First-principles data

Ir cluster with 5 atoms on a free-standing MoS₂ single layer containing V_S at one in 16 top S sites, unreacted with the surface
functional: DFT (PBEsol)
remark: the same calculation in r2SCAN+rVV10 missed its lab check; rests on an intact structure that is metastable against reacting with the surface
energy of the heaped or upright form less the flat-lying form: -1.20 eV

4-atom zinc nucleus on the clean monoclinic HfO₂(-111) surface, unreacted with the surface
functional: HSE06+D3(BJ)//r2SCAN+rVV10
remark: the same calculation in r2SCAN+rVV10 missed its lab check
energy of the heaped or upright form less the flat-lying form: 0.00 eV

6-atom Cu cluster on the β-Si₃N₄(10-10) surface terminated by 4.5 NH₂ and 4.5 NH per nm², unreacted with the surface
functional: DFT (PBEsol)
remark: the same calculation in r2SCAN+rVV10 missed its lab check; may include a change of the surface itself
energy of the heaped or upright form less the flat-lying form: -0.43 eV

cluster of 4 Pd atoms on graphene, unreacted with the surface
functional: rev-vdW-DF2
remark: the same calculation in r2SCAN+rVV10 missed its lab check
energy of the heaped or upright form less the flat-lying form: -0.76 eV

Ta_6 on TiN(111) whose next N layer is fully replaced by O, unreacted with the surface
functional: RPBE
remark: the same calculation in r2SCAN+rVV10 missed its lab check; a larger cell may hold a lower, longer shape; rests on an intact structure that is metastable against reacting with the surface; an idealized termination
energy of the heaped or upright form less the flat-lying form: -1.96 eV

3-atom Ag cluster on the bare TiC(100) surface, unreacted with the surface
functional: DFT (PBEsol)
remark: the same calculation in r2SCAN+rVV10 missed its lab check
energy of the heaped or upright form less the flat-lying form: 0.04 eV

a 4-atom Cu cluster on Si(111), with one H on each top Si atom, unreacted with the surface
functional: r2SCAN+rVV10
remark: this method missed its lab check; rests on an intact structure that is metastable against reacting with the surface
energy of the heaped or upright form less the flat-lying form: 0.21 eV

manganese cluster containing 4 atoms, supported on ruthenium(0001), unreacted with the surface
functional: r2SCAN+rVV10
remark: this method missed its lab check
energy of the heaped or upright form less the flat-lying form: 1.88 eV